## B4C (No. 8), W at an interstitial site
DFT-r2SCAN results
remark: the spin is unsure; a lower state may be missing
on-site magnetic moment of W in the +1 charge state, integrated over the PAW sphere: 0.58 μ_B
on-site magnetic moment of W in the -1 charge state, integrated over the PAW sphere: 0.28 μ_B
on-site magnetic moment of W in the -3 charge state, integrated over the PAW sphere: 0.34 μ_B

## Pb2ZrTiO6 (No. 160), W-for-Pb substitution, site 3a, first coordination shell 9 × O, average site–O distance 2.77 Å
DFT-r2SCAN results
remark: the spin is unsure
on-site magnetic moment of W in the +3 charge state, integrated over the PAW sphere: 0.81 μ_B
on-site magnetic moment of W in the +2 charge state, integrated over the PAW sphere: 1.61 μ_B
on-site magnetic moment of W in the -2 charge state, integrated over the PAW sphere: 1.56 μ_B

## ScAl7N8 (Cm), W on Sc's site, an ordered alloy
DFT-r2SCAN results
remark: the spin is unsure
on-site magnetic moment of W in the 0 charge state, integrated over the PAW sphere: 1.94 μ_B

## hexagonal BN, W-for-B substitution
r2SCAN+rVV10 results
remark: the spin is unsure
on-site magnetic moment of W in the +1 charge state, integrated over the PAW sphere: 1.53 μ_B
on-site magnetic moment of W in the 0 charge state, integrated over the PAW sphere: 0.76 μ_B
on-site magnetic moment of W in the -2 charge state, integrated over the PAW sphere: 0.59 μ_B

## tetragonal PbTiO3, W at an interstitial site
DFT-r2SCAN results
remark: the spin is unsure; a lower state may be missing; this charge state isn't settled
on-site magnetic moment of W in the 0 charge state, integrated over the PAW sphere: 1.43 μ_B